r2SCAN run on tetragonal AgAuZrHf (space group P4mm), neutral Zr-on-Hf antisite, 32-atom cell finished: DOS within ~0.4 eV of E_F = 0.491 states/eV per atom
optB86b-vdW run on NbSe2Br2 (space group C2/m), Te substituting for Se (site 1 of 2), 1 in 20 (remark: doubtful: it includes the strain energy of another functional's geometry) finished: ΔE_sub = 0.48 eV